DFT results

Within DD-RSH-CAM, P substituting for Se (next to 3 Cd and 1 Zn) in Cd3Zn5S5Se3 [Pm] (1 in 6) is found to have a calculated gap between filled and empty levels of 0.000 eV. A Ru-for-Ti substitution (Ru_Ti) in beta-aluminum titanate (1-in-6 replacement) was studied in LDA, where its calculated gap between filled and empty levels equals 0.000 eV. Within HISS, a neutral Sr vacancy (6-fold site) in Sr4HfO6 [R-3c] (44-atom cell) (remark: doubtful: the step to a band edge, which was taken from another method's bands, may not hold here) is found to have a calculated gap between filled and empty levels of 0.034 eV. BaAgO2 [P4/mmm, tetragonal] was studied in BLYP, where its calculated gap between filled and empty levels equals 0.000 eV. A neutral Ge vacancy defect (Vac_Ge) (site 1 of 3) in Ge2Si [C222_1, orthorhombic] (24-site supercell) was studied in HSE06, where its calculated gap between filled and empty levels equals 0.000 eV. Within PBEsol, B substituting for Ga in GaAl3N2P2 [P3m1] (1 in 4) (remark: doubtful: the cell isn't fully relaxed) is found to have a calculated gap between filled and empty levels of 0.000 eV. Within HSE06, a Sb-for-Te substitution (Sb_Te) (site 3 of 4) in Hg3SeTe2 [P3m1, trigonal] (1-in-16 replacement) is found to have a calculated gap between filled and empty levels of 0.000 eV. A Cl-for-S substitution (Cl_S) in a sheet of strontium dithionate (SrS2O6) (dopant: Cl, 25%) was studied in PBEsol, where its calculated gap between filled and empty levels equals 0.893 eV. Within PBEsol, a Si-for-Al substitution (Si_Al) in Ta3Al2C [P4_132, cubic] (1-in-8 replacement) is found to have a calculated gap between filled and empty levels of 0.000 eV. Within rMS-RPBEl, a Te-for-Se substitution (Te_Se) (site 7 of 7) in ordered Sn0.75Ge0.25S0.25Se1.75 [P3m1, trigonal] (1-in-28 replacement) is found to have a calculated gap between filled and empty levels of 0.072 eV. Arsenic-site bromine in rhombohedral arsenic tritelluride (1 out of 14) was studied in vdW-DF-cx, where its calculated gap between filled and empty levels equals 0.106 eV. A N-for-C substitution (N_C) in Ge2Si7C [Imm2, orthorhombic] (1-in-5 replacement) was studied in r2SCAN+D3(BJ)-ATM, where its calculated gap between filled and empty levels equals 0.000 eV. A Sn-for-As substitution (Sn_As) (site 2 of 4) in BaIn2As2 [P2/m, monoclinic] (1-in-16 replacement) was studied in optB88-vdW, where its calculated gap between filled and empty levels equals 0.000 eV. A Cl-for-Se substitution (Cl_Se) (next to 4 Hg) in Hg2ZnSe3 [P3m1, trigonal] (1-in-12 replacement) was studied in WC, where its calculated gap between filled and empty levels equals 0.000 eV. A S-for-Te substitution (S_Te) in chalcopyrite silver indium telluride (1-in-16 replacement) was studied in LDA, where its calculated gap between filled and empty levels equals 0.000 eV. Cd substituting for In (site 1 of 4) in In2AlP2As [P3m1] (1 in 16) was studied in optB88-vdW, where its calculated gap between filled and empty levels equals 0.000 eV.